Calculated properties

According to ωB97M-V/SMD//B3LYP-D4, the second transition state in the aqueous cleavage of the W-O bond of WO2(OH)-OWO2OH (a cluster model of WO3) by HF2⁻ with NH4⁺ (3 further explicit waters, etchant at 1 mol/L, its parts already together, a path on which the metal first binds the new group; at this point: W-F forms and H transfer) has a W-O Wiberg bond order (bond to the leaving group) of 0.76, an intrinsic atomic orbital charge on the central W of 2.15 e and an intrinsic atomic orbital charge on the leaving O of -0.84 e.
According to ωB97M-V//ωB97X-D3(BJ), the gas-phase dissociation InMe3(SMe2) → InMe2(SMe2) + CH3 (remark: not checked against measurements) has a bond dissociation energy at 0 K of 2.84 eV.
According to CCSD(T)//ωB97X-D3(BJ), the gas-phase ion-pair formation e⁻ + AlMe(NH3) → Al(NH3)⁺ + CH3⁻ + e⁻ (remark: not checked against measurements) has a thermochemical threshold energy at 0 K of 7.87 eV.
According to r2SCAN with semicore states, an In atom (bonded to 5 O at 1.99 to 2.51 Å) in amorphous In-Ga-Zn-O (In:Ga:Zn = 3:1:1) (defect-free, melt-quenched sample 3) (remark: such values missed their lab check, which had only other elements; a learned potential made the glass) has a quadrupole coupling C_Q of ¹¹⁵In of -428 MHz.
At the PBEsol ΔSCF on r2SCAN+rVV10 geometries level, a C atom (in C2H6N; bonded to 3 H and N; one of 2 alike) of reacted Sn(NMe2)4 (split into C6H18N3Sn (on Ru) and C2H6N (on Ru)) on Ru(0001), with a quarter layer of O in hcp hollows (2×2) (coverage 0.99 per nm²) (remark: its lab check passed, but had no case like this; other products may be lower) shows a core-level C 1s binding energy (from the Fermi level, calibrated to one measured line) of 284.76 eV.
According to r2SCAN+rVV10, wurtzite-structure GaN containing 8.33 at.% zinc and 8.33 at.% hafnium relative to total cations (unstressed, disorder represented by a single Ga₄₀Zn₄Hf₄N₄₈ quasirandom cell) has a mean Born effective charge of N (perpendicular to c) of -2.68 e and a mean Born effective charge of N (along c) of -2.85 e.
According to harmonic transition-state theory on optB88-vdW//rev-vdW-DF2, CH₃N(C)CH₂CH₂N(CH₂)CH₃(a) → CH₃N(C)CH₂CH₂N(CH)CH₃(a) + H(a) on NiAl(110)-Al/Ni (remark: the same calculation in rev-vdW-DF2 missed its lab check on barriers) has a log10 of the forward rate constant in s⁻¹ (200 °C) of 5.5, a log10 of the forward rate constant in s⁻¹ (300 °C) of 6.8, a log10 of the forward rate constant in s⁻¹ (400 °C) of 7.7 and a log10 of the backward rate constant in s⁻¹ (300 °C, per site at unit coverages) of 7.6.
According to ωB97M-V//ωB97X-D3(BJ), the gas-phase reaction PHBr⁻ → PBr + H⁻ (remark: not checked against measurements) has a dissociation energy at 0 K of 3.91 eV.
According to RPBE at r2SCAN's lattice, the complex formed by a titanium dopant on a silicon site and a nitrogen interstitial defect (Ti_Si–Nᵢ) in 4H-SiC (4H structure, net charge -1, Cs-symmetric geometry) has a bond length N-C (at the defect) of 1.383 Å.
At the r2SCAN with semicore states level, a Zn atom (bonded to 3 O at 1.90 to 1.95 Å) in amorphous InGaZnO4 (cooled at 270 K/ps) (defect-free, quenched sample 4) (remark: such values missed their lab check; a learned potential made the glass) shows a quadrupole coupling C_Q of ⁶⁷Zn of 52.5 MHz.
At the ωB97M-V//PBE0-D3(BJ) level, the gas-phase reaction ZrCp(NMe2)3 → ZrCp(NMe2)2 + NMe2 (remark: not checked against measurements) shows a bond dissociation enthalpy at 298 K of 346.3 kJ/mol, a Gibbs energy of reaction at 298 K and 1 bar of 287 kJ/mol, a Gibbs energy of reaction at 500 K and 1 bar of 246 kJ/mol and a Gibbs energy of reaction at 700 K and 1 bar of 207 kJ/mol.
According to HSE06+D3(BJ)//r2SCAN+rVV10, a 2-atom Rh cluster on single-layer hexagonal BN (no chemical reaction with the support) (remark: the same calculation in r2SCAN+rVV10 missed its lab check) has an energy of the heaped or upright form less the flat-lying form of 0.25 eV.
At the HISS level, P on Al's site in α-Al2O3 [R-3c] (net spin 1 μB at charge -3 and 0 μB at charge -4) (remark: one charge is never the lowest (negative U); an unsure charge correction; such values missed their lab check) shows a vertical photoionization energy (electron release from charge -4) of 3.58 eV and a vertical emission energy if radiative (hole capture at charge -4) of 5.87 eV.
According to ωB97X-D3(BJ), gaseous CuH(dmap)⁺ (singlet, rearranged, cation of: (1-dimethylamino-2-propoxo)hydridocopper) has a Hirshfeld charge on the Cu atom of 0.51 e.
At the LAK + Boltzmann transport with a constant mean free path level, PdBi [P21/c] (r2SCAN structure, axes a < c < b) (remark: not checked against measurements) shows a transverse orbital magnetoresistance Δρ/ρ (averaged over three axes, with field times mean free path at 100 T nm) of 3.5 %, a transverse orbital magnetoresistance Δρ/ρ (averaged over three axes, with field times mean free path at 1000 T nm) of 61 %, a longitudinal orbital magnetoresistance Δρ/ρ (averaged over three axes, with field times mean free path at 100 T nm) of 2.0 % and a longitudinal orbital magnetoresistance Δρ/ρ (averaged over three axes, with field times mean free path at 1000 T nm) of 33 %.
At the rev-vdW-DF2//r2SCAN+rVV10 level, the reaction Ta(NtBu)(NMe2)3 → Ta(NtBu)(NMe2)2* + NMe2* (Ta(NtBu)(NMe2)3 = (tert-butylimido)tris(dimethylamido)tantalum) on bare (110) face of molybdenum (A = 1.12 nm² per cell) (remark: not checked against measurements) shows a reaction energy (from the separated reactants to the adsorbed products) of -4.00 eV.
According to rev-vdW-DF2 with HSE06 band edges, Sb on Si's site in alpha-Si3N4 [P31c] (on the 6c site with 4 N neighbours at a mean 1.74 Å, with the pure elements as reservoirs) (remark: not checked against measurements) has a formation energy with Fermi level in mid gap of 6.22 eV and a most stable charge with Fermi level in mid gap of -1 e.
According to r2SCAN + Landauer transport, substitutional Ta on Si sites at the Σ11 (113)[1-10] STGB in fluorite CoSi₂ (1.07 at/nm² of solute) (remark: this method missed its lab check on pure metals' clean boundaries; may not be converged) has a specific resistance added to the clean boundary's of 0.49 fΩ m², a specific resistance of 2.48 fΩ m², a mean electron reflection probability of 66.5 % and a Landauer conductance per area of 0.2686 ×10¹⁵ S/m².
According to r2SCAN+rVV10, the reaction Si2H6(g) → SiH3* + SiH3* (dissociative adsorption) at neighbouring atoms of two dimers in one row (bare Ge and bare Ge) on otherwise H-saturated Si(001)(2×1) (A = 2.36 nm² per surface cell) (remark: this method missed its lab check on barriers) has an activation barrier (from the adsorbed state) of 0.31 eV, a transition-state energy (relative to the separated reactants) of -0.12 eV, a reverse barrier of 2.29 eV and an overall barrier (largest rise from any state to a later one) of 0.31 eV.
At the CCSD(T)//PBE0-D3(BJ) level, the gas-phase reaction ZrCp2Cl2 + H2O → ZrCpCl2(OH) + CpH (remark: not checked against measurements; the barrier from the reactants' complex may be much higher) shows an activation enthalpy at 298 K (one step, from separated reactants) of 102.3 kJ/mol.
According to HSE06 (relaxed in HSE06), vacant O site in amorphous In–Ga–Zn oxide (In:Ga:Zn = 4:1:1) (sample #1 (174 atoms), Fermi level at the CBM, relative to ½O₂) (remark: a learned potential made the glass; not checked against measurements) has a lowest formation energy plus long-range migration barrier (charge +2) of 2.67 eV.
At the DFT-PBEsol level, a 3-atom Ru cluster on the bare RuO₂(110) surface (most stable structure located, not reacted with the substrate) (remark: the same calculation in r2SCAN+rVV10 missed its lab check; rests on an intact structure that is metastable against reacting with the surface; the slab's magnetism may be an artefact) shows a binding energy per atom against isolated adatoms (positive if bound) of 0.99 eV, an energy to detach one atom as an isolated adatom of 1.56 eV, an energy per atom relative to the bulk metal of 2.08 eV and a binding energy per atom against free atoms (positive if bound) of 5.69 eV.
At the RPBE + Boltzmann transport with electron-phonon scattering level, B2 CuSc [Pm-3m] (remark: the same calculation in r2SCAN missed its lab check) shows a phonon-limited resistivity at 295 K of 19.2 μΩ cm and an electron mean free path at 295 K, as ρλ over the phonon-limited resistivity of 5.19 nm.
According to PBE0-D3(BJ)/SMD//B3LYP-D4, HCl-induced splitting of Ge(OGeH₃)(OH)₂-OGeH₃ (GeO₂ model cluster) at its Ge–O bond under aqueous conditions (associative route in 1 M pre-associated etchant with 3 extra explicit solvent waters) (remark: this method missed its lab check; the change with temperature is unreliable) has a log10 of the Eyring rate per bond in s⁻¹ (80 °C, 1 mol/L of preassociated etchant) of 7.6.
At the DD-RSH-CAM level, a cobalt dopant on a zinc site (Co_Zn) in sphalerite ZnSe (remark: this method missed its lab check) shows an only stable charge of 0.00 e.
At the HSE06 (partly with r2SCAN force constants) + T-matrix and Boltzmann transport level, a tin dopant on an indium site (Sn_In) in bixbyite In₂O₃ (In(S₆) site, q = +1, without phonon-carrier scattering, n_def = 1e20 cm⁻³) (remark: the same calculation in r2SCAN missed its lab check on dopants that give free carriers) shows a lattice thermal conductivity at 300 K (with only the defect's mass change) of 12.8 W/(m K).
According to rev-vdW-DF2, AlCl₃F(a) → AlCl₃(a) + F(a) on RhAl(110)-Al/Rh (remark: this method puts whole depositions too far uphill) has a reaction energy (each species adsorbed separately) of 0.49 eV.
According to a collision-limit estimate on ωB97M-V//PBE0-D3(BJ), the gas-phase reaction [AlHCl2]2 → 2 AlHCl2 (remark: not checked against measurements) has a log10 of an upper bound on the high-pressure rate constant in s⁻¹ (200 °C) of 4.9, a log10 of an upper bound on the high-pressure rate constant in s⁻¹ (300 °C) of 7.3 and a log10 of an upper bound on the high-pressure rate constant in s⁻¹ (400 °C) of 8.9.
According to rev-vdW-DF2, the SeWS/SWSe bilayer of Janus WSSe in the AbA BcB configuration (stacking listed bottom to top, anions in uppercase) (remark: not checked against measurements) has a valence band maximum relative to the vacuum above of -4.779 eV and a conduction band minimum relative to the vacuum above of -3.684 eV.
At the DFT (r2SCAN) level, an extra Ru atom in hydrogenated amorphous carbon (a-C:H) with 36% H (charge 0, mean over cells) (remark: the glass is a bond-switching model) shows a Bader charge of Ru (at the start of migration) of 0.60 e, a net spin moment (at the start of migration) of 0 μB, a distance from Ru to its nearest atom (at the start of migration) of 1.85 Å and a strain energy of the glass (at the start of migration) of 2.57 eV.
At the B2GP-PLYP-D3(BJ)//ωB97X-D3(BJ) level, the dipolar dissociation (DD) channel e⁻ + SnCl₂Br → Br⁻ + [SnCl₂]⁺ + e⁻ (gas phase) (remark: not checked against measurements) shows a thermochemical threshold energy at 0 K of 8.02 eV.
According to ωB97M-V//ωB97X-D3(BJ), the gas-phase dissociative electron attachment e⁻ + SbH2(iPr) → SbH(iPr)⁻ + H (remark: not checked against measurements) has a thermochemical threshold energy at 0 K of 1.61 eV.